Calculated properties

When orthorhombic Al₅CuPtSr (Imm2) is calculated with GGA-PBEsol, the mean density of states in a window of roughly ±0.2 eV centred on EF is 0.271 states/eV per atom, the G_VRH is 54.99 GPa, the Young's modulus E in the Hill approximation is 136.2 GPa, the Poisson's ratio (Voigt–Reuss–Hill average) is 0.239, the longitudinal sound speed in the polycrystalline material is 5.400 km/s and the isotropic aggregate VS is 3.163 km/s.
When orthorhombic MoV₄Ti (Cmmm) is calculated with HSE, the enthalpy of formation is -0.03 eV per atom.
When Hf replacing Mo (HfMo) in cubic perovskite MoBaO₃ (1/8 substitution) is calculated with GGA-PBEsol (remark: doubtful), the substitution energy E_sub is -4.03 eV.
We ran rVV10 on a nanosheet of monoclinic Sn₂ZrS₂Se₄ (Cm) (2 layers thick) and found that its energy of cleavage is 0.38 J/m2.
We ran r²SCANh on neutral Y on the vanadium site (Y_V) in scheelite-type VYO₄ (I4₁/a) (supercell size: 24 atoms) and found that its theoretical largest energy gap near the Fermi level is 1.676 eV, its theoretical E_gap (HOMO-LUMO) is 1.455 eV, its total spin moment per cell is 2 μB and its maximum site-projected spin moment is 0.573 μB. Experiment gives undoped VYO4 (I41/amd) a band gap of 3.8 eV.
We ran r²SCAN on a neutral Al vacancy (14-fold site) in Ru5CoAl6 (P4/mmm) (24-atom cell) and found that its mean density of states in a window of roughly ±0.4 eV centred on EF is 0.887 states/eV per atom.
When a neutral La vacancy (VLa) in tetragonal AgNiLaSi₂ (P4/nmm) (30-atom simulation cell, with respect to the elemental phases) is calculated with r²SCAN+rVV10, the formation energy E_f is 5.31 eV.
We ran PBE0 on a neutral O vacancy (Vac_O) (3-fold site) in monoclinic VZrO₄ (P2/c) (supercell size: 24 atoms) (remark: doubtful) and found that its theoretical largest energy gap near the Fermi level is 2.886 eV.